Calculated properties

With r2SCAN ΔSCF on r2SCAN+rVV10 geometries, we obtain for a surface Si atom (bonded to 3 Si, and to O of the adsorbate; 0.6 Å below the adsorbate-free surface's top heavy atom) beside reacted N2O (split into N2 (with no bond to the surface) and O (on Si)) on (111) face of silicon whose topmost atoms each carry a single hydrogen atom (coverage 0.87 per nm²) (remark: other products may be lower) a Si 2p3/2 binding energy (referenced to the vacuum level of the adsorbate-free surface, calibrated to one measured line) of 104.73 eV, a XPS chemical shift of Si 2p3/2 from the substrate component of 0.74 eV, a Si 2p3/2 initial-state shift vs. the substrate line of 0.39 eV and a final-state contribution to the Si 2p3/2 core-level shift relative to the substrate peak of 0.35 eV.